DFT results

Compound, Space group, Case, Functional, Remark, Result
the gas-phase reaction WOI3 → WOI2 + I, -, -, a collision-limit estimate on r2SCAN-D4//PBE0-D3(BJ) with Lindemann falloff, not checked against measurements, "upper bound on the rate constant as log10(k/s⁻¹), 300 °C, 100 Pa N2 -7.6"
gas-phase dissociation Hf(NHMe)(OMe)3⁻ → Hf(OMe)3⁻ + NHMe, -, -, ωB97M-V//ωB97X-D3(BJ), not checked against measurements; the ion is at best metastable, dissociation energy at 0 K 3.19 eV
gaseous ZrFCl3, -, name: trichlorofluorozirconium, PBE0-D3(BJ)//ωB97X-D3(BJ), -, IE_v 11.60 eV
Al at the (10-12)[1-210] symmetric tilt grain boundary of hcp Ru, -, one solute atom per 0.69 nm², GGA-PBEsol, only its sign in r2SCAN was checked against measurements, "Rice-Wang strengthening energy per solute atom (positive = strengthening, negative = embrittling), solute left at its as-cleaved site -0.33 eV"
second intermediate in the aqueous cleavage of the Al-N bond of Al(OH)2(H2O)-NHAl(OH)2(H2O) (a cluster model of AlN) by two HF, -, "3 further explicit waters, etchant at 1 mol/L, its parts already together, a path on which the metal first binds the new group; at this point: with the bond whole and a new group other than water on the metal", B3LYP-D4/C-PCM, -, Al-N bond distance (bond to the leaving group) 2.015 Å
gas-phase dissociative electron attachment e⁻ + MoCp(OH) → MoCp⁻ + OH, -, -, r2SCAN-D4//ωB97X-D3(BJ), not checked against measurements, thermochemical onset at 0 K 4.16 eV
NH-covered Cu(111), -, 0.9 nm² cell, optB88-vdW//rev-vdW-DF2, at best metastable in rev-vdW-DF2, "average formation energy per adsorbate with respect to NH3 and H2 gases, 15.5 adsorbates/nm² 2.23 eV"
zinc blende GeSi, -, "silicon–germanium divacancy (V(Si)–V(Ge)), an ordered alloy, in its lowest form at each charge", r2SCAN meta-GGA, the spin is unsure; not checked against measurements, "algebraically smallest eigenvalue of P_ij, the elastic dipole tensor, in the -2 charge state with E_F at the valence-band edge (positive if the crystal expands) -16.3 eV; elastic dipole tensor, middle principal component, q = -2, E_F at VBM, positive if the defect expands the lattice -16.3 eV; maximum eigenvalue of the elastic dipole tensor P_ij for q = -2 and E_F = E_VBM (positive = expansive) -10.0 eV"
acid-promoted hydrolysis of the Si–C linkage in Si(OH)3–CH2SiH3 (model compound for SiC or SiCO) with aqueous H3O⁺, -, "6 further explicit waters, etchant at 1 mol/L, direct path with no adduct", LC-ωPBE-D3(BJ)/SMD//B3LYP-D4, "this method missed its lab check; probably too high, as the hydronium must stay beside the bond", Gibbs energy of activation at 25 °C taken as the largest increase from the reactants or any preceding minimum 157.7 kJ mol⁻¹; log10 of the Eyring rate constant per bond (s⁻¹) at 25 °C and 1 M etchant -14.8
H/Mo(110) with 1.2 H atoms nm⁻² adsorbed on the originally clean surface, -, "reaction H(g) → H(surface), 0.84 nm² cell", r2SCAN+rVV10, this method missed its lab check, "coverage-averaged reaction energy, 0 → this coverage -3.14 eV"
the aqueous cleavage of the Si-H bond of SiHF2-H by HF2⁻, -, "3 further explicit waters, etchant at 1 mol/L, associative path", DLPNO-CCSD(T)/CBS//B3LYP-D4 plus ωB97M-V/SMD solvation, this method missed its lab check; the change with temperature is unreliable, log10 of the Eyring rate constant per bond (s⁻¹) at 80 °C and 1 M etchant 5.1
α-quartz SiO2, P3221, "N on O's site next to interstitial H, charge +1, spin 1/2, about C1 symmetry, nucleus: N with 1 H at 1.03 Å and 2 Si at 1.80 to 1.81 Å, part of the defect and with the most spin", DD-PBE0 on HSE06 geometries, -, ¹⁴N Fermi contact hyperfine constant 39.0 MHz; ¹⁴N anisotropic hyperfine constant b (A∥ = a + 2b) 43.8 MHz; ¹⁴N quadrupole coupling constant e²qQ/h 4.32 MHz; spin density integrated over the atom's Voronoi cell 0.864 electrons
beta-Ga2O3, "C2/m, no. 12", "C at the O position (C(O)), on the O site with 3 Ga neighbours at a mean 1.91 Å, net spin 1 μB at charge +3 and 0 μB at charge +2, in a metastable form at charge +3", DD-r2SCAN, "it has rearranged away from the named sites; one charge is never the lowest (negative U); such barriers missed their lab check, and real ones can be far lower", Marcus barrier for conduction-band electron capture by the +3 charge state 0.44 eV
CaMo6S8, R-3, r2SCAN structure, LAK + Boltzmann transport with a constant mean free path, not checked against measurements, "Δρ_⊥/ρ_0 (orbital, averaged over three axes, Bλ = 100 T·nm) 1.5 %; Δρ_⊥/ρ_0 (orbital, averaged over three axes, Bλ = 1000 T·nm) 46 %; orbital Δρ/ρ (B ∥ I, three-axis average, Bℓ = 100 T nm) 0.80 %; orbital Δρ/ρ (B ∥ I, three-axis average, Bℓ = 1000 T nm) 22 %"
"bare NiSi(010), in the setting Pnma, whose b is the shortest axis", -, "C atom (in CF; bonded to F, and to 2 Si and Ni of the surface) of reacted CF2 (split into CF (on Ni and Si) and F (on Si)), coverage 0.89 per nm²", PBEsol ΔSCF on r2SCAN+rVV10 geometries, "not checked against measurements; the thin slab distorts; the surface is metastable, as it has a lower form; other products may be lower", "C 1s CLS relative to C coordinated to 2 F in an isolated CF2 molecule, with the pre-adsorption surface work function added -8.81 eV"
monoclinic HfO2, P21/c, "F on O's site next to F on O's site, charge 0, on the O site with 3 Hf at 2.04 to 2.14 Å, atom: F with 3 Hf at 2.20 to 2.29 Å, 1 F at 2.27 Å and 5 O at 2.55 to 2.77 Å, part of the defect", HSE06 ΔSCF on r2SCAN geometries, "such values missed their lab check, which had only other elements", F 1s XPS chemical shift vs. F on the O site (q = +1) -1.45 eV
Al substituting for Ni at the coincidence interface of NiAl(110) with two sheets of graphene, -, "one antisite atom per 1.04 nm², matched at 9:20 surface cells, rotated by 30°, graphene strained by 0.8% and -1.2%", RPBE+D4, "not checked against measurements; an idealized interface, with no sites tried inside the graphene", "segregation energy at the most stable site, relative to a substitutional site in bulk NiAl (negative = favorable segregation) -1.16 eV"
pristine rhodium (111) substrate, -, "surface Rh atom (bonded to H and 9 Rh, and to C of the adsorbate; 0.1 Å above the adsorbate-free surface's top heavy atom) beside reacted ZnEt2 (split into C2H5Zn (on Rh) and C2H5 (on Rh)), coverage 1.01 per nm²", r2SCAN+rVV10, other products may be lower, bond distance R(Rh–H) 1.87 Å; shortest Rh–Rh bond length 2.65 Å; max. Rh-Rh bond distance 2.74 Å; d(Rh–C_ads) 2.35 Å
amorphous In-Ga-Zn oxide (In:Ga:Zn = 1:1:2), -, "O atom (bonded to 1 In, 1 Ga and 1 Zn; 3.01 Å from the defect) at an O vacancy holding one H (charge -1; as H on metal; the missing O was bonded to 2 Ga and 1 Zn; nearest metals In at 1.8 Å, Zn at 2.1 Å, Ga at 2.7 Å, In at 3.0 Å and Ga at 3.1 Å)", r2SCAN meta-GGA, "such values missed their lab check; a learned potential made the glass; it may ionize in a larger cell; metals trap two of the electrons, and in HSE06 such forms are almost never as stable as charge +1", ¹⁷O quadrupolar coupling constant C_Q 4.20 MHz; asymmetry parameter of the nuclear quadrupole interaction 0.64
diamond cubic Si, "Fd-3m, no. 227", "O-C pair (O(i)–C(i)), in its lowest form at each charge", r2SCAN meta-GGA, -, "relaxation volume ΔV_rel of the 0 charge state 15.3 Å3; minimum dE_f/dε over defect orientations for biaxial tensile strain in the (001) plane, charge state 0 -216 meV/%; maximum dE_f/dε over defect orientations for biaxial tensile strain in the (001) plane, charge state 0 81 meV/%; rate of change of the formation energy with uniaxial-stress tensile strain along [110], q = 0, lowest value over orientations -160 meV/%; highest slope of formation energy vs. tensile strain among defect orientations, uniaxial stress along [110], charge 0 63 meV/%"
third transition state in the aqueous cleavage of the Si-N bond of Si(CH3)2(NH2)-NHSiH3 (a cluster model of SiCN) by acid hydrolysis with H3O⁺, -, "3 further explicit waters, etchant at 1 mol/L, associative path; at this point: Si-N breaks", B3LYP-D4/C-PCM, -, Si-N bond distance (bond to the leaving group) 2.994 Å; unsigned wavenumber of the imaginary mode 69 cm^-1
SiBrI(ads) on Mo3Si(110) with Si termination, -, -, optB88-vdW//rev-vdW-DF2, "the same calculation in rev-vdW-DF2 missed its lab check; some starts fell apart, so it may be short-lived", ΔE_f [HBr(g)/SiH4(g)/HI(g)/H2(g) reference] -2.85 eV
phosphosilicate glass with one P to eight Si (modelled as Si32P4O74), -, "one Ne atom, at one cell's lowest site, centred 3.08 Å from the nearest atom of the undisturbed glass, closest contact Ne to O 3.09 Å", r2SCAN on r2SCAN+rVV10 geometries, not checked against measurements; the glass is a bond-switching model, "dissolution energy (referenced to the free gas, negative if favorable) -0.06 eV"
amorphous InZnO_x (In/Zn = 1/2), -, "O atom (bonded to 3 In; to 3 In and 1 Zn without the defect; 3.07 Å from the defect) at an O vacancy (charge +2; the missing O was bonded to 1 In and 3 Zn; nearest metals Zn at 2.0 Å, Zn at 2.2 Å, In at 2.4 Å, Zn at 2.7 Å and Zn at 3.3 Å)", LAK on r2SCAN geometries, such values missed their lab check; a learned potential made the glass; includes a lasting rearrangement of the glass, ¹⁷O quadrupolar coupling constant C_Q 1.99 MHz
gas-phase reaction Rh(EtCp)(chd) → Rh(cyclo[CH2CHCHCHCHCH]) + cyclo[C(CH2CH3)CHCH2CHCH], -, "chd: 1,3-cyclohexadiene", optB88-vdW//PBE0-D3(BJ), not checked against measurements; a ground state's spin is unsure, 298 K enthalpy of reaction 327.0 kJ mol⁻¹
the gas-phase reaction HfCl4 + NH3 → HfCl3(NH2) + HCl, -, -, ωB97M(2)//PBE0-D3(BJ), not checked against measurements, "molar enthalpy of reaction, Δ_rH_m, at 298 K 74.9 kJ mol⁻¹"
Cl + Cd system (two neutral atoms in free space), -, lowest electronic state found, scalar-relativistic r2SCAN, -, energy of the next electron configuration found above the lowest at 0.4 Å separation 0.15 eV; energy of the next electron configuration found above the lowest at 0.5 Å separation 0.86 eV; energy of the next electron configuration found above the lowest at 0.6 Å separation 0.03 eV
bare NiAl(110), -, "C atom (bonded to 3 H and C; one of 2 alike) of intact adsorbed SiH3(NEt2), coverage 1.08 per nm²", r2SCAN ΔSCF on r2SCAN+rVV10 geometries, not checked against measurements; the hole is probably overscreened in this small cell, "core-level C 1s binding-energy shift (relative to C bonded to 3 H and C in gaseous SiH3(NEt2), after adding the adsorbate-free surface's work function) -0.62 eV; final-state (screening) part of the C 1s shift (relative to C bonded to 3 H and C in gaseous SiH3(NEt2), after adding the adsorbate-free surface's work function) -1.79 eV"
amorphous Si3N4 with 4.3 NH2 and 4.3 NH per nm², -, "reaction N-H* + Hf(NMe2)4 → N-Hf(NMe2)3* + HNMe2 (first ligand exchange), 1.16 nm² cell", r2SCAN+rVV10, this method missed its lab check on barriers; its edge-sharing tetrahedra may be unusually reactive; one patch of a glass that a learned potential made, "E_TS − E(separated reactants) -0.76 eV; reverse reaction barrier relative to the adsorbed product state 0.66 eV; max(E_j − E_i) over all states i and later states j of the reaction path, including the desorbed state 0.70 eV"
3C-SiC, F-43m, "Sc on Si's site, charge -1", HSE06 (partly with r2SCAN force constants) + T-matrix, "not checked against measurements; the defect's scattering is probably a little low; a weak resonance can come from the cell's size; from a small supercell, whose images affect the defect strongly", frequency of resonant phonon scattering 5.9 THz
bare W(110) versus amorphous Si3N4 with 4.3 NH2 and 4.3 NH per nm², -, "initial uptake of Mo(CO)6 after the inhibitor methanesulfonic acid (100 Pa; a full layer wherever it stays), precursor at 10 Pa", transition-state theory on r2SCAN+rVV10 (no better than guessing on published processes), "this method missed its lab check on sticking probabilities; first steps on ideal surfaces, not a film's selectivity; one patch of a glass that a learned potential made; the slab has a lower form; this approach missed its lab check on selectivity; uptake on Si3N4 may be too high; uptake on W(110) may be too low", log10 of the W(110)/Si3N4 uptake rate ratio at 150 °C -3.9; log10 of the W(110)/Si3N4 uptake rate ratio at 250 °C -3.7
anatase TiO2, I41/amd, "F on O's site next to Mg on Ti's site, charge -1", r2SCAN meta-GGA, -, Ti Bader charge averaged over 3 atoms located 3.9 Å from the center of the defect 2.32 e